First-principles data

Q: What does r2SCAN give for Al$_3$InPAs$_3$ (Pmm2) (at 2 GPa)?
A: The longest As bond length in the first coordination shell is 2.583 Å and the volumetric change is -2.512 %.

Task: estimate the HSE06 result for GaIn$_3$P$_3$As (Pm) (at 2 GPa).
Answer: longest As bond length in the first coordination shell 2.612 Å and volumetric change -2.670 %